Computed values

According to rev-vdW-DF2//r2SCAN+rVV10, the reaction SiH2Cl* + H* → SiH2* + HCl(g) (elimination from an adsorbed fragment; the group's Cl leaves with the other site's H, and its Si atom bonds to that site) at the two atoms of one dimer (Si-SiH2Cl and Si-H) on otherwise H-passivated Si(001)-2×1 surface (surface supercell of 2.36 nm²) (remark: not checked against measurements) has an activation barrier relative to the start of the reaction pathway of 2.46 eV and a reverse barrier from the adsorbed products of 0.61 eV.